Simulation summary

DFT-r2SCAN gives a (11-20) slab of ZrTe (No. 187) a WF of 3.65 eV.